Simulation summary

Within N12, D019 Ni3In (under biaxial strain of +1.5% in the (11-20) plane) is found to have a V/N of 12.7 Å³/atom. GeClBr (Pmn2_1, #31) was studied in DFT (LDA), where its V/N equals 26.1 Å³/atom.